W(CH3)6 on the Si-terminated (112) surface of tetragonal WSi2 bearing 3.2 N(CH3)2 species per nm², 1.24 nm² of surface per periodic cell by rev-vdW-DF2 → maximum W-C bond length within the adsorbate 2.19 angstrom